MACE-MPA-0 (machine-learned potential) predicts that Hf2TiSiO8 in Cmm2 has a formation energy from the elements of -3.26 eV/atom. PBEsol gives HfNb2NiSi4 in Pm a formation energy from the elements of -0.57 eV/atom. LDA gives CsCl-type burnt lime (remark: doubtful: it includes the strain energy of another functional's geometry) a formation energy from the elements of -2.87 eV/atom. Experiment gives CaO (Fm-3m) a formation enthalpy of -635.09 kJ/mol. optPBE-vdW gives BaCa2Cu2Ga2 in R-3m, rhombohedral a formation energy from the elements of -0.31 eV/atom. PBEsol gives Pb2CdSnTe4 in R-3m, rhombohedral a formation energy from the elements of -0.32 eV/atom. optPBE-vdW gives HfTiV2Ge2 in Cmcm, orthorhombic (remark: doubtful: it includes the strain energy of another functional's geometry) a formation energy from the elements of -0.55 eV/atom. HSE06 gives ordered SrS0.25Se0.75 in Cmmm, orthorhombic a formation energy from the elements of -2.27 eV/atom. BEEF-vdW gives PtNi2 in P-3m1, trigonal a formation energy from the elements of 0.00 eV/atom. optPBE-vdW predicts that Ti2NbCo3 in Amm2, orthorhombic (remark: doubtful: it includes the strain energy of another functional's geometry) has a formation energy from the elements of 0.06 eV/atom. PBEsol gives Pd2SnSb in Amm2 a formation energy from the elements of -0.46 eV/atom. PBEsol predicts that NiCuIn2 in P-6m2, hexagonal has a formation energy from the elements of 0.13 eV/atom. PBEsol gives In2Fe2SbTe3 in Imm2, orthorhombic a formation energy from the elements of 0.17 eV/atom. LDA gives SrB2O3F2 in P31m, trigonal a formation energy from the elements of -3.43 eV/atom. HSE06 gives AgCdGaTe3 in Cc, monoclinic a formation energy from the elements of -0.44 eV/atom. SCAN predicts that AuPbBi in Fddd, orthorhombic (remark: doubtful: it includes the strain energy of another functional's geometry) has a formation energy from the elements of 0.00 eV/atom. PBEsol gives Nb2Pt2GeSi in Pmc2_1, orthorhombic a formation energy from the elements of -0.74 eV/atom.